According to HSE06, manganese(II) selenate (space group Pnma) has an electronic dielectric constant of 3.05, a refractive index n of 1.75, an optical anisotropy Δn of 0.025, a sub-bandgap reflectance of 0.074 and an electronic polarisability of 7.89 Å³ per formula unit.
According to r²SCAN+rVV10, cadmium(II) selenide (space group P63/m) (temp. 300 K) has a phonon thermal conductivity in the a direction inside one 100 nm grain of 0.50 W/mK, a lattice thermal conductivity along the b axis within a single 100 nm grain of 0.50 W/mK and a lattice thermal conductivity along the c axis within a single 100 nm grain of 1.1 W/mK.
According to r2SCAN, RuSmAsO (space group P4/nmm) has a closest Sm–O contact distance of 2.31 Å and a closest Ru–As contact distance of 2.42 Å.
According to HSE06, BiLaO2Te (space group I4mm) has an electronic dielectric constant of 8.60, a refractive index n of 2.93, an optical anisotropy Δn of 0.364, a sub-bandgap reflectance of 0.241 and an electronic polarisability of 18.3 Å³ per formula unit.
At the r²SCAN+U level, V2CrGaO6 (space group R3) shows a one-dimensional r.m.s. amplitude of vibration of gallium atoms at 0 K of 0.037 Å, a one-dimensional r.m.s. amplitude of vibration of chromium atoms at 0 K of 0.036 Å, a one-dimensional r.m.s. amplitude of vibration of vanadium atoms at 0 K of 0.037 Å and a one-dimensional r.m.s. amplitude of vibration of oxygen atoms at 0 K of 0.052 Å.
According to r²SCAN+U, betaI-lithium cobalt orthosilicate has an RMS atomic displacement (Si, a axis, 298 K) of 0.067 Å, an rms displacement of Si along the b axis at 298 K of 0.070 Å, a r.m.s. amplitude of thermal vibration of Si along the c-axis at T = 298 K of 0.069 Å, an RMS atomic displacement (O, a axis, 298 K) of 0.083 Å, an rms displacement of O along the b axis at 298 K of 0.083 Å and a r.m.s. amplitude of thermal vibration of O along the c-axis at T = 298 K of 0.084 Å.
At the r2SCAN level, ZrCaGeO5 (space group P-1) shows a static dielectric constant κ of 16.0.
At the r2SCAN level, BaSrGeO4 (space group P212121) shows an average Ba vibrational frequency ω_av of 96 1/cm, an average Sr vibrational frequency ω_av of 139 1/cm, an average Ge vibrational frequency ω_av of 302 1/cm and an average O vibrational frequency ω_av of 389 1/cm.
According to r²SCAN+rVV10, ordered Cd0.5Zn0.5Te (space group R3m) has an average Cd vibrational frequency ω_av of 101 1/cm, an average Zn vibrational frequency ω_av of 130 1/cm and an average Te vibrational frequency ω_av of 110 1/cm.
According to r²SCAN with spin–orbit coupling, hole transport in GaAuSe2 (space group P42/m) has a Seebeck coefficient (1e+18 cm⁻³ doping, 300 K) of 518 uV/K, a Seebeck coefficient (1e+19 cm⁻³ doping, 300 K) of 322 uV/K, a Seebeck coefficient (1e+20 cm⁻³ doping, 300 K) of 144 uV/K and a Seebeck coefficient (1e+21 cm⁻³ doping, 300 K) of 43 uV/K.
At the r²SCAN+U level, Cu2CoF6 (space group C2/m) (remark: has imaginary modes) shows a phonon ω_min (imaginary modes negative) of -38 1/cm, an upper limit of the phonon spectrum of 679 1/cm and a highest LO phonon frequency at Γ of 679 1/cm.
At the r2SCAN level, P2Te2O9 (space group Cc) (temp. 300 K) shows an a-axis phonon thermal conductivity κ_ph of 3.2 W/mK, a b-direction phonon thermal conductivity k_ph of 2.1 W/mK and a phonon thermal conductivity parallel to c of 2.3 W/mK.